{"formula": "trigonal Hf2SnS5Se", "sg": "P3m1, #156", "case": "-1.5% biaxial strain in the (0001) plane", "xc": "TASK", "computed band gap [eV]": 1.1}